FePd (P-6m2) by MACE-MPA-0 (machine-learned potential) → formation energy from the elements 0.00 eV/atom
RhPt (P4/mmm) by PBEsol → ρλ along the c-axis 3.081 10⁻¹⁶ Ω m²
zinc-blende indium phosphide (#216), neutral P-site vacancy, supercell of 32 atoms by PBE+D3(BJ) (remark: doubtful) → total spin magnetic moment of the cell 0.000 Bohr magnetons, largest atomic spin magnetic moment 0.000 Bohr magnetons
Ge2Al2S5 (P-3m1), sheet, 1 layer by rev-vdW-DF2 → electron affinity 5.51 eV
SnCdIn2O4 (#25), neutral In-on-Sn antisite, supercell of 32 atoms by PBEsol → electronic density of states near the Fermi level (within about 0.4 eV) 0.195 states/eV per atom
cesium tin(IV) iodide (#225) by HSE03 → computed direct gap Eg,dir 0.537 eV
Ge (P43212), (001) surface, 5.3 Å film, hydrogen-capped by PBE → computed direct gap Eg,dir 2.055 eV
Hf4TiS10 (C2/m), sheet, 2 layers by PET-OMAD-S+D3(BJ) (machine-learned potential) → energy of cleavage 0.72 J m⁻²
cubic perovskite barium titanate by PBE → formation energy from the elements -3.09 eV/atom [measured: BaTiO3 (P4mm): formation enthalpy = -1659.8 kJ/mol (298 K)]
ZnSnSb2, (001) film, about 14 Å thick, with As for the outermost Sb by PBEsol → WF 4.99 eV
Mg2GeHfO6 (R3), Bi substituting for Hf, 1 in 4 by PBEsol → total spin magnetic moment of the cell 1 Bohr magnetons, largest atomic spin magnetic moment 0.170 Bohr magnetons
Ga2AlP3 (P3m1), (11-20) surface, 7.8 Å film by PBE → ionization potential (IP) 5.51 eV